Simulation summary

(010)-oriented Bi2CaO4 surface (space group Fdd2, no. 43), 8.9-Å-thick slab / HISS+SOC / calculated electronic band gap: 3.33 eV
C2Ge2PbSi3 (space group Fmm2, no. 42) / TASK / calculated electronic band gap: 0.00 eV
HgIn4Sb4Te (space group Cm, no. 8) / HSE06 / calculated electronic band gap: 0.15 eV
(110)-oriented Pt3RhRu4 surface (space group P4mm, no. 99), 5.7-Å-thick slab / LDA / calculated electronic band gap: 0.00 eV